Crystal; Symmetry; Method; Remark; Result
MoP(0001) (P-6m2)/Bi₂Se₃(0001) (R-3m) interface; -; r²SCAN+rVV10; this method failed a lab check: work of separation; work of separation 2.90 J/m²
Tl on InAlAs2(001); -; r²SCAN with HSE06 band edges; "this method failed a lab check: a barrier's change between two contacts on one III–V crystal; this method failed a lab check: a barrier's change between two nitrides or other such compounds on Si or Ge"; "electron barrier 0.753 eV; hole barrier 0.608 eV"
Fm-3m Ca(111) on P21/m Zn3Mo2O9(001); -; r²SCAN+rVV10; this method failed a lab check: work of separation; work of separation 2.96 J/m²
PrHg(100) (Pm-3m)/Cr(100) (Im-3m) interface; -; r²SCAN+rVV10; -; "work of separation 2.25 J/m²; shortest distance across 2.84 Å; contact potential -0.604 eV"
PdCoO₂(0001) (R-3m)/InVO₄(001) (Cmcm) interface; -; r²SCAN+rVV10; this method failed a lab check: work of separation; work of separation 2.03 J/m²
I41/amd In2S3(001) on Fm-3m AgCl(100); -; r²SCAN+rVV10 with HSE06 band edges; -; "valence offset (film less substrate) -0.342 eV; conduction offset (film less substrate) -0.769 eV"
AlAs(110) (F-43m)/Cu₂CdGeSe₄(001) (I-42m) stack, coincidence cell 2; -; r²SCAN+rVV10 with HSE06 band edges; -; "valence offset (film less substrate) -0.549 eV; conduction offset (film less substrate) 0.604 eV"
GdVO₄(110) (I4₁/amd)/ZnO(10-10) (P6₃mc) stack; -; r²SCAN+rVV10 with HSE06 band edges; 4f levels left out; "valence offset (film less substrate) -1.57 eV; conduction offset (film less substrate) 0.365 eV"
I-42m Cu2CdSnTe4(101) on P63mc GaN(11-20); -; r²SCAN+rVV10 with HSE06 band edges; -; "valence offset (film less substrate) 1.89 eV; conduction offset (film less substrate) -0.795 eV"
MgTe₂(110) (Pa-3)/CuInS₂(110) (I-42d) stack; -; r²SCAN+rVV10 with HSE06 band edges; -; "valence offset (film less substrate) 0.279 eV; conduction offset (film less substrate) 0.833 eV"
LaBN₂; P-1; r²SCAN+rVV10; -; "shear modulus 63 GPa; Young's modulus 163 GPa"
Cu(001)/TaN(10−11) (ε-TaN structure); -; r²SCAN+rVV10; -; "work of separation 2.75 J/m²; work of adhesion (at most twice the metal's surface energy) 2.75 J/m²; contact angle 68.9 degrees; spacing 1.60 Å"
TlErS₂(0001) (R-3m)/TiO₂(101) (I4₁/amd) interface; -; r²SCAN+rVV10; -; "work of separation 0.250 J/m²; shortest distance across 3.15 Å; interface dipole -0.768 eV"
WTe₂(001) (Pmn2₁)/NdMg₂(111) (Fd-3m) interface; -; r²SCAN+rVV10; -; "work of separation 1.33 J/m²; shortest distance across 3.01 Å; contact potential 1.40 eV"
HfO₂/Lu interface; -; r²SCAN with HSE06 band edges; "a learned potential made the glass; doubtful"; hole barrier 4.51 eV
Ni₃S₂(10-11) (R32)/Bi₄Te₃(10-11) (R-3m) interface, coincidence cell 2; -; r²SCAN+rVV10; -; "shortest distance across 2.53 Å; interface dipole 0.163 eV"